Calculated properties

| formula | symmetry | theory | result |
|---|---|---|---|
| Sn3TiBa4Si12O36 | P312, No. 149 | r2SCAN meta-GGA | hole effective mass in the ab plane 7.2 m_0; effective mass of holes in the c direction 6.8 m_0 |
| AuSe2O5 | C2/c, No. 15 | r2SCAN+rVV10 | effective mass of holes at 16° to the c-axis 1.5 m_0; hole eff. mass (16° from bc-plane normal) 2.8 m_0; hole effective mass along the b axis 3.6 m_0 |
| MnAg2Cl4 | I-42m, No. 121 | r2SCAN+U+rVV10 | hole effective mass in the ab plane 4.5 m_0; effective mass of holes in the c direction 2.6 m_0 |
| AlScSe3 | Pnma, No. 62 | r2SCAN+rVV10 | hole effective mass along the b axis 0.27 m_0; a-axis hole effective mass 8.7 m_0; effective mass of holes in the c direction 28 m_0 |
| LiTlMoCl6 | C2 | r2SCAN+U+rVV10 | m* of holes at 7° from the normal to (001) 0.84 m_0; valence-band hole effective mass at an angle of 7° to a 1.4 m_0; hole effective mass along the b axis 4.8 m_0 |
| BiCdBaK2Sb | Pmc21, No. 26 | r2SCAN+rVV10 | a-axis hole effective mass 0.37 m_0; effective mass of holes in the c direction 0.63 m_0; hole effective mass along the b axis 5.7 m_0 |
| ordered Rb2AuSb0.5P0.5 | Amm2, No. 38 | r2SCAN+rVV10 | effective mass of holes in the c direction 1.6 m_0; hole effective mass along the b axis 1.7 m_0; a-axis hole effective mass 2.6 m_0 |
| La2WO6 | C2/c | r2SCAN meta-GGA | effective mass of holes in the c direction 1.2 m_0; effective mass of holes normal to the (100) plane 49 m_0 |
| YAsS3 | Ama2, No. 40 | r2SCAN+rVV10 | hole effective mass along the b axis 0.48 m_0; effective mass of holes in the c direction 0.56 m_0; a-axis hole effective mass 1.0 m_0 |
| K3Tm(PO4)2 | P21/m | r2SCAN meta-GGA | valence-band hole effective mass at an angle of 3° to a 7.9 m_0; hole effective mass along the b axis 9.5 m_0; m* of holes at 3° from the normal to (001) 14 m_0 |
| BSeF | P21/m, No. 11 | r2SCAN+rVV10 | hole effective mass at 2° from [101] 0.43 m_0; hole effective mass along the b axis 0.67 m_0; hole effective mass at 11° from [10−1] 5.7 m_0 |
| ScTm2K3Se6 | C2/m, No. 12 | r2SCAN+rVV10 | hole effective mass along the b axis 0.47 m_0; a-axis hole effective mass 0.47 m_0; effective mass of holes along c* 3.2 m_0 |